Computed values

HfO2(-111) (monoclinic, fluorinated, F coverage 18.3 nm⁻²), surface Hf atom (bonded to 4 F and 4 O; 2.2 Å below the adsorbate-free surface's top heavy atom) beside intact adsorbed EtSH, coverage = 0.76/nm2 | PBEsol ΔSCF on r²SCAN+rVV10 geometries (remark: its lab check passed, but had no case like this; the surface is metastable, as it has a lower form; a bond of the surface opens; less sure for a transition metal in a compound) | hafnium 4f7/2 core-electron binding energy shift (ΔCEBE) from the same level in the substrate 0.91 eV